Computed values

HSE predicts that SrMgVF6 (P-31c) has a calculated smallest direct gap of 3.57 eV. r²SCAN predicts that Zn2AgZr (Fm-3m) has a shear elastic modulus of 43.6 GPa, a Young's modulus of 116 GPa, a Poisson's ratio of 0.33, a crystal density of 8.25 g/cm3, a B of 115 GPa and a universal anisotropy index A^U of 0.71. r²SCAN predicts that Er3AmS6 (P21/m) has a V/N of 22.9 Å³ per atom. r²SCAN gives ScRuAl (Pnma) a reflectivity at 450 nm of 60 %, a reflectivity at 550 nm of 56 %, a reflectivity at 633 nm of 54 % and a reflectivity at 650 nm of 55 %. r²SCAN gives Ga2Gd (P6/mmm) an EFG tensor eigenvalue Vzz for Gd of 3.33 ×10²¹ V/m², an EFG asymmetry parameter η at the Gd site of 0.16, a magnitude of the Gd quadrupole coupling constant of 102 MHz, a highest nuclear quadrupole resonance frequency of gadolinium of 51.4 MHz, an EFG tensor eigenvalue Vzz for Ga of 0.60 ×10²¹ V/m² and an EFG asymmetry parameter η at the Ga site of 0.17. r²SCAN gives BaLaPt8B2 (P6/mmm) a volume-specific absorption cross-section σ_abs/V of a small sphere in H₂O (400–700 nm) of 14 μm²/μm³ and a volume-specific absorption cross-section σ_abs/V of a small sphere in H₂O (700–1350 nm) of 4.0 μm²/μm³. r²SCAN gives silicon (C2/m) a ΔHf of 0.08 eV per atom. r²SCAN predicts that PtCuZn3 (C2/c) has a ρλ product along the least favorable axis of 13.4 ×10⁻¹⁶ Ω m². r²SCAN gives 312 MAX phase Ti3GeC2 a N(EF) of 0.33 per eV per atom. r2SCAN+U predicts that WFeZn2O6 (P1) has an elastic tensor component C24 of 2.3 GPa, an elastic tensor component C25 of -5.3 GPa, an elastic tensor component C26 of 2.3 GPa, an elastic tensor component C34 of -0.2 GPa, an elastic tensor component C35 of -8.7 GPa and an elastic tensor component C36 of -3.3 GPa. r2SCAN+U shifted to the HSE06 gap gives RbCeCoO4 (P21/m) a direct absorption edge (α = 1 μm⁻¹) of 3.18 eV, a calculated absorption onset relative to the band gap of 0.02 eV, a direct absorption edge (α = 10 μm⁻¹) of 3.39 eV, an absorption coefficient at 589 nm from direct transitions of 0.00 per μm and a maximum theoretical PV efficiency for a 0.5-micrometer-thick absorber (direct absorption only) of 2.9 %. r²SCAN gives CaScSe2 (R-3m) an average net Bader charge per Ca atom of 1.43 e, an average net Bader charge per Sc atom of 1.64 e and an average net Bader charge per Se atom of -1.53 e.